H-transfer step from adsorbed CH3N(C)CH2C(CH3)O to the Ni(111) surface, CH3N(C)CH2C(CH3)O* → CH3N(C)CH2C(CH2)O* + H*; rev-vdW-DF2 (remark: not checked against measurements); reaction energy (each species adsorbed separately) -0.39 eV
diffusion of the interstitial C along the coincidence interface of Al-terminated θ-CuAl2(001) with O-terminated α-quartz SiO2(0001), 3:5 surface unit cells, twist angle 15°, in-plane strain in SiO2 of 3.5% and -0.4%; DFT (r2SCAN) (remark: this method missed its lab check; an idealized interface; some host atoms leave their sites in the lowest form); migration barrier (along [010]) 1.80 eV; migration barrier (along [-100]) 1.80 eV; migration barrier in the easiest direction minus the bulk's 0.95 eV; migration barrier in the easiest direction minus the bulk's, plus the segregation energy -0.16 eV
amorphous In-Ga oxide (In:Ga = 1:1), O atom (bonded to 2 In and 1 Ga; 3.07 Å from the defect) at interstitial H (charge -1; as a hydroxyl; nearest metals In at 2.4 Å, Ga at 2.4 Å, Ga at 2.5 Å, Ga at 2.8 Å and Ga at 3.1 Å); DFT (r2SCAN) (remark: not checked against measurements; a learned potential made the glass; it may ionize in a larger cell; metals trap two of the electrons, and in HSE06 such forms are almost never as stable as charge +1; without the cell's charged background, about 0.2 eV higher per unit of positive charge; with the core hole its sign may differ); initial-state O 1s binding-energy shift (relative to its element's mean in the defect-free film) 0.22 eV; initial-state O 1s binding-energy shift (relative to the same atom without the defect) 0.40 eV
bixbyite indium(III) oxide (Ia-3, no. 206), point defect Ni_i, q = +2, 2 unpaired spins; DFT (r2SCAN); distance from Ni to O (the 3 nearest O) 2.08 Å; stretching force constant between Ni and O (the 3 nearest O) 3.0 eV/Å²; distance from Ni to O (the 4th to 6th nearest O) 2.25 Å; stretching force constant between Ni and O (the 4th to 6th nearest O) -0.1 eV/Å²; distance from Ni to In (the nearest In) 2.58 Å; stretching force constant between Ni and In (the nearest In) 5.7 eV/Å²
loss of one H atom from adsorbed CH3CH2OH to the Ru(0001) surface, leaving CH3CHOH* and H*, at a PF3 precoverage of 2.9 per nm², slab cell with a surface area of 1.02 nm²; rev-vdW-DF2 (remark: this method missed its lab check on clean surfaces' barriers); activation barrier from the adsorbed reactant 0.69 eV; reverse activation barrier from the separately adsorbed products 0.79 eV; energy of the transition state less that on the clean surface, both relative to the gas -0.12 eV
aqueous oxidation of the Si-Si bond of SiF3-SiH2PH2 (a cluster model of phosphorus-doped silicon) by HO2⁻, explicit solvation by 3 extra waters, 1 molar etchant, oxidation in more than one elementary step; r2SCAN-D4/SMD//B3LYP-D4 (remark: this method missed its lab check); Gibbs energy of the reactant complex relative to the separated reactants (25 °C) 16.5 kJ/mol; Gibbs energy of the intermediate relative to the separated reactants (adduct, 25 °C) -61.4 kJ/mol; Gibbs energy of the second transition state relative to the separated reactants (2 Si-O bonds form, Si-Si breaks, O-O breaks and H transfer, 25 °C) -63.0 kJ/mol; Gibbs energy of the product complex relative to the separated reactants (25 °C) -596.4 kJ/mol
monoclinic ZrO2 (P21/c), Ge on Zr's site next to Nb on Zr's site, charge -2, spin 1/2, about C1 symmetry, nucleus: O with 1 Ge at 2.02 Å, 1 Zr at 2.05 Å and 1 Nb at 2.06 Å, 2.06 Å from the atom with the most spin; hybrid DFT (HSE06); principal ¹⁷O hyperfine value (smallest in size) -4.13 MHz; principal ¹⁷O hyperfine value (middle in size) 7.21 MHz; principal ¹⁷O hyperfine value (largest in size) 7.97 MHz; core-polarization part of the isotropic ¹⁷O hyperfine coupling 1.42 MHz
freestanding ZrO2 membrane with (101) faces and 6 cation layers, derived from the tetragonal P42/nmc polymorph, Miller indices on a 3.6 × 3.6 × 5.2 Å lattice, 2 H2O on both surfaces, 2 Y dopant(s) on Zr sites + 1 O vacancy per 45 Å², dopants in the central layers of the film; r2SCAN+rVV10 (remark: not checked against measurements); solution energy (taking up bixbyite Y2O3 and giving off monoclinic ZrO2) -0.006 eV per Y
Ag at the Σ9 (114)[1-10] symmetric tilt grain boundary in fcc Rh, dopant on Rh site, 3.26 dopant atoms/nm²; DFT (r2SCAN); shortest Ag-Ag distance 2.69 Å; shortest Ag-Rh distance 2.79 Å; Bader charge of the Ag solute 0.11 e; expansion normal to the boundary, relative to the clean one 0.11 Å
CH3OH(ads) → CH3(ads) + OH(ads) on C54-TiSi2(131), Si/Ti-terminated, Miller indices referred to axes a < b < c; r2SCAN+rVV10//rev-vdW-DF2 (remark: the same calculation in rev-vdW-DF2 missed its lab check); activation barrier from the adsorbed reactant 1.30 eV; energy of the transition state relative to the gas-phase reactant -0.14 eV
(2×2) phase of fcc-site O on Ir(111) at 1/4 ML coverage, Br atom (bonded to Si, and to Ir of the surface; one of 3 alike) of intact adsorbed SiBr4, at a coverage of 0.98/nm²; RPBE ΔSCF on r2SCAN+rVV10 geometries (remark: its lab check passed, but had no case like this; at best metastable, as a reacted form is lower); core-level Br 3d5/2 binding energy (from the Fermi level, calibrated to one measured line) 68.75 eV
cubic zinc sulphide, point defect Ti_i; G0W0@r2SCAN + r2SCAN relaxation energies (remark: a lower state may be missing; less sure for a partly filled d or f shell; an unsure finite-size correction; the host's gap may be too narrow; not converged with the cell's size; not checked against measurements); transition level above valence band (+4/+3) 0.61 eV
C-type yttria, Si_Y-Si_Y associate, S = 1/2 center of charge +1 and roughly C1 symmetry, on one Y site coordinated by 6 O at 2.28 Å on average and another by 6 O at 2.28 Å on average; PBEsol on HSE06 geometries (remark: this charge is never the stable one); net spin on all the O atoms 0.37 electrons; net spin on all the Si atoms 0.01 electrons; net spin on all the Y atoms 0.62 electrons
an Al vacancy near the interface of pseudomorphic Al0.25Ga0.75N on GaN(0001), 1.0 Å into the Al0.25Ga0.75N from interface 2, the N face, (000-1), of GaN against Al0.25Ga0.75N, at a site bonded to 4 N; hybrid DFT (HSE06) (remark: one site in one model; the defect moves or rebonds away from this site; this method missed its lab check); effective correlation energy U (charge +3) 0.90 eV
cyclo[CH2CH2CH2CH2CH]* → cyclo[CH2CH2CH2CHCH]* + H* on Al/Ru-terminated RuAl(110); optB88-vdW//rev-vdW-DF2 (remark: the same calculation in rev-vdW-DF2 missed its lab check); activation barrier from the adsorbed reactant 0.09 eV
clean (10-10) surface of wurtzite ZnO, O atom (bonded to H and C; donating an H bond to O) of intact adsorbed HCOOH, at a coverage of 0.75/nm²; PBEsol ΔSCF on r2SCAN+rVV10 geometries (remark: at best metastable, as a reacted form is lower); core-level O 1s binding energy (from the vacuum level of the adsorbate-free surface, calibrated to one measured line) 537.92 eV; core-level O 1s binding-energy shift (relative to the substrate's own line) 2.30 eV
the reaction WCl6(g) + 3 HCHO(g) → W(s) + 3 CO(g) + 6 HCl(g); optB88-vdW//rev-vdW-DF2 (remark: this method missed its lab check, putting depositions too far uphill); electronic reaction energy 2.79 eV; reaction free energy with each gas at 1 bar (200 °C) -1.08 eV; reaction free energy with each gas at 1 bar (300 °C) -1.78 eV; reaction free energy with each gas at 1 bar (400 °C) -2.48 eV
zinc selenide (ZnSe), Al_Zn-V_Zn associate, charge -1, atom: Se with 3 Zn at 2.38 to 2.39 Å, 2.3 Å from the defect; PBEsol ΔSCF on r2SCAN geometries (remark: such values missed their lab check, which had only other elements); core-level Se 3d binding-energy shift (relative to the perfect crystal) -1.00 eV
bare buckled-dimer Ge(100)-p(2×2) surface, band of the Ge-O stretch of O bonded to Ge and Mo (one mode per cell) at the reacting site after the step MoO2Cl* → MoO2* + Cl* (earlier: MoO2Cl2 dissociates at its bond to Cl), 1.3 nm² per periodic cell; DFT-PBEsol (remark: the product may have lower forms); mean length of the stretching bonds 1.887 Å
the gas-phase dissociative electron attachment e⁻ + PH(NEtMe)2 → PH(NEtMe) + NEtMe⁻; B2GP-PLYP-D3(BJ)//ωB97X-D3(BJ) (remark: not checked against measurements); thermochemical threshold energy at 0 K 2.23 eV
adsorbate-free rutile-type GeO2(110), ordered monolayer of the phosphonic acid C18H39O3P (R-PO(OH)2 → RPO3H* + H*, R = octadecyl, H* on a surface anion), 2.8 molecules/nm², 1 per cell; rev-vdW-DF2 (remark: this kind of calculation missed its lab check; sensitive to the slab's thickness; such tilts were far too large); tilt of the tails from the surface normal 60 degrees
hydroxylated rutile SnO2 (110) surface with terminal and bridging OH densities of 4.7 and 4.7 nm⁻² respectively, reaction O-H* + WF6 → O-WF5* + HF (first ligand exchange), in-plane supercell area 1.29 nm²; RPBE//r2SCAN+rVV10 (remark: r2SCAN+rVV10 missed its lab check on barriers; sensitive to the slab's thickness); activation barrier (from an intermediate) 0.41 eV; transition-state energy (relative to the separated reactants) 1.03 eV; reverse barrier (largest rise from a minimum to a saddle) 0.78 eV; overall barrier (largest rise from any state to a later one, desorption included) 1.03 eV
silicon nitride wet-etch step in which H2O cleaves the Si-N bond of the model cluster Si(NH2)2(OH)-NHSiH3 in aqueous solution, +4 explicit H2O, pure H2O, associative; ωB97M-V/C-PCM//B3LYP-D4 (remark: this method missed its lab check); Gibbs energy of the reactant complex relative to the separated reactants (25 °C) 27.1 kJ/mol; Gibbs energy of the first transition state relative to the separated reactants (Si-O forms, 25 °C) 71.6 kJ/mol; Gibbs energy of the first intermediate relative to the separated reactants (adduct, 25 °C) 67.7 kJ/mol; Gibbs energy of the second transition state relative to the separated reactants (2 H transfers, 25 °C) 70.4 kJ/mol; Gibbs energy of the second intermediate relative to the separated reactants (adduct, 25 °C) 5.3 kJ/mol; Gibbs energy of the third transition state relative to the separated reactants (H transfer, 25 °C) 46.7 kJ/mol
Pd at the fcc Cu Σ13 (431)[-111] symmetric tilt boundary, one solute per 0.98 nm² of boundary area; RPBE (remark: only its sign in r2SCAN was checked against measurements); Rice-Wang change in the work of separation per solute atom (negative if embrittling) (solute at its most stable site on either fracture surface) 0.14 eV
Al(NMe2)3 adsorbed on Si(111), with one H on each top Si atom, 0.87 intact molecules per nm²; r2SCAN+rVV10; shortest nonbonded distance from adsorbate N to surface H 2.68 Å
initially clean NbN(100) after O-for-N substitution at 2.6 nm⁻², removal of one surface atom as NbO2(g), 0.78 nm² slab cell; RPBE//r2SCAN+rVV10 (remark: not checked against measurements; a rebuilt layer, which a real surface needn't reach; an upper bound); removal energy (at the easiest site found, with any ligands taken from the surface) 5.75 eV
intermediate minimum on the potential energy surface for the gas-phase ligand exchange ScBr3 + BCl3 → ScBr2Cl + BBrCl2, spin multiplicity 1, containing both the breaking and the forming bonds; r2SCAN-D4//ωB97X-D3(BJ) (remark: not checked against measurements); enthalpy at 298 K relative to the separated reactants -47.8 kJ/mol
4H-silicon carbide (P63mc, no. 186), Al_Si-Mg_Si associate, 4H polytype, charge -1, spin 1, on the hexagonal site of Si and the quasi-cubic site of Si, about Cs symmetry, nucleus: Mg with 4 C at 2.06 to 2.15 Å, part of the defect, 2.13 Å from the atom with the most spin; hybrid DFT (HSE06) (remark: the isotropic part lacks core polarization); isotropic ²⁵Mg hyperfine coupling a 5.37 MHz; axial ²⁵Mg hyperfine coupling b (A∥ = a + 2b) 1.80 MHz
aqueous cleavage of the Ge-Ge bond of Ge(OH)2-Ge on an edge of a ten-atom cage cut from germanium and capped with H, as on a (100) face (a cluster model of germanium) by HF2⁻, plus 3 explicit H2O, etchant conc. 1 M, proceeding directly with no adduct on a path other than the lowest found; LC-ωPBE-D3(BJ)/SMD//B3LYP-D4 (remark: this method missed its lab check; ωB97M-V's barriers for Ge and SiGe are far above those from measured etch rates); Gibbs energy barrier at 25 °C (largest rise from the reactants or any minimum reached first) 139.2 kJ/mol
amorphous InGaZnO_x (In/Ga/Zn molar ratio 1/2/1), Ga atom (bonded to 4 O at 1.81 to 1.94 Å), undefected host, quenched structure no. 6; r2SCAN with semicore states (remark: such values missed their lab check; a learned potential made the glass); quadrupole coupling C_Q of ⁷¹Ga 19.9 MHz
interstitial hydrogen near the interfaces of a Hf0.5Zr0.5O2/SiO2 bilayer dielectric on Si(001), 3.1 Å into the amorphous Hf0.5Zr0.5O2 from interface 2, the first interface of SiO2 with Hf0.5Zr0.5O2, bonded to 1 O at charge +1, bonded to 2 Hf + 1 Zr at charge -1, Fermi level at the VBM of Si, against H2 molecules; hybrid DFT (HSE06) (remark: one site in one model; the H stays a proton, with its electrons on the stack's own atoms; not checked against measurements); formation energy (charge 0) 0.74 eV
monoclinic HfO2 (P21/c), Ba on Hf's site next to a vacancy of O, charge -3, spin 1/2, on the O site with 3 Hf at a mean 2.08 Å, about C1 symmetry, nucleus: O with 4 Hf at 2.11 to 2.41 Å, 2.41 Å from the atom with the most spin; PBEsol on HSE06 geometries; isotropic ¹⁷O hyperfine coupling a -8.52 MHz; axial ¹⁷O hyperfine coupling b (A∥ = a + 2b) -1.31 MHz; quadrupole coupling eQVzz/h of ¹⁷O -0.89 MHz; net spin on the atom (in its Voronoi cell) 0.012 electrons